{"formula": "CuMn₂(PO₄)₃", "sg": "P1̄, #2", "xc": "r²SCAN+U", "Bader partial charge averaged over Cu sites [e]": 1.38, "Bader partial charge averaged over Mn sites [e]": 2.05, "Bader partial charge averaged over P sites [e]": 3.89, "Bader partial charge averaged over O sites [e]": -1.43}
{"formula": "La₅AuSe₄", "sg": "Immm, #71", "xc": "r²SCAN+rVV10", "Bader partial charge averaged over La sites [e]": 1.57, "Bader partial charge averaged over Au sites [e]": -1.85, "Bader partial charge averaged over Se sites [e]": -1.50}
{"formula": "V₆Fe₇", "sg": "R3̄m, #166", "xc": "DFT-r2SCAN", "Bader partial charge averaged over V sites [e]": 0.71, "Bader partial charge averaged over Fe sites [e]": -0.61}
{"formula": "Eu₂PdZn", "sg": "Pmc2₁, #26", "xc": "DFT-r2SCAN", "Bader partial charge averaged over Eu sites [e]": 1.12, "Bader partial charge averaged over Pd sites [e]": -1.48, "Bader partial charge averaged over Zn sites [e]": -0.77}
{"formula": "CaCuAsO4", "sg": "Imma", "xc": "DFT-r2SCAN", "Bader partial charge averaged over Ca sites [e]": 1.64, "Bader partial charge averaged over Cu sites [e]": 0.66, "Bader partial charge averaged over As sites [e]": 2.79, "Bader partial charge averaged over O sites [e]": -1.27}
{"formula": "NbGa₂", "sg": "Pnma, #62", "xc": "DFT-r2SCAN", "Bader partial charge averaged over Nb sites [e]": 0.75, "Bader partial charge averaged over Ga sites [e]": -0.37}
{"formula": "Ca₂PtO₄", "sg": "Pbca, #61", "xc": "DFT-r2SCAN", "Bader partial charge averaged over Ca sites [e]": 1.58, "Bader partial charge averaged over Pt sites [e]": 1.54, "Bader partial charge averaged over O sites [e]": -1.17}
{"formula": "Tl₂ThU₃O₁₂", "sg": "R3̄m, #166", "xc": "DFT-r2SCAN", "Bader partial charge averaged over Tl sites [e]": 0.82, "Bader partial charge averaged over Th sites [e]": 2.84, "Bader partial charge averaged over U sites [e]": 3.03, "Bader partial charge averaged over O sites [e]": -1.13}
{"formula": "InGeF3", "sg": "P21", "xc": "r²SCAN+rVV10", "Bader partial charge averaged over In sites [e]": 0.90, "Bader partial charge averaged over Ge sites [e]": 1.48, "Bader partial charge averaged over F sites [e]": -0.79}
{"formula": "RbHgPdBr₅", "sg": "C2/c, #15", "xc": "r²SCAN+rVV10", "Bader partial charge averaged over Rb sites [e]": 0.86, "Bader partial charge averaged over Hg sites [e]": 0.66, "Bader partial charge averaged over Pd sites [e]": 0.52, "Bader partial charge averaged over Br sites [e]": -0.41}
{"formula": "Li₂Pb₃Cl₈", "sg": "C2/m, #12", "xc": "r²SCAN+rVV10", "Bader partial charge averaged over Li sites [e]": 0.91, "Bader partial charge averaged over Pb sites [e]": 1.34, "Bader partial charge averaged over Cl sites [e]": -0.73}
{"formula": "Hf₂CuGa", "sg": "Amm2, #38", "xc": "DFT-r2SCAN", "Bader partial charge averaged over Hf sites [e]": 1.26, "Bader partial charge averaged over Cu sites [e]": -1.25, "Bader partial charge averaged over Ga sites [e]": -1.27}
{"formula": "MoNiAu₂", "sg": "P4mm, #99", "xc": "DFT-r2SCAN", "Bader partial charge averaged over Mo sites [e]": 0.66, "Bader partial charge averaged over Ni sites [e]": -0.11, "Bader partial charge averaged over Au sites [e]": -0.28}
{"formula": "NaBiSi₂O₆", "sg": "C2/c, #15", "xc": "DFT-r2SCAN", "Bader partial charge averaged over Na sites [e]": 0.88, "Bader partial charge averaged over Bi sites [e]": 2.03, "Bader partial charge averaged over Si sites [e]": 3.32, "Bader partial charge averaged over O sites [e]": -1.59}
{"formula": "TmCoC", "sg": "P4₂/mmc, #131", "xc": "DFT-r2SCAN", "Bader partial charge averaged over Tm sites [e]": 1.75, "Bader partial charge averaged over Co sites [e]": -0.06, "Bader partial charge averaged over C sites [e]": -1.69}
{"formula": "C₂₀H₂₅NO₄", "sg": "P1, #1", "xc": "r²SCAN+rVV10", "Bader partial charge averaged over C sites [e]": 0.25, "Bader partial charge averaged over H sites [e]": 0.04, "Bader partial charge averaged over O sites [e]": -1.19, "Bader partial charge averaged over N sites [e]": -1.20}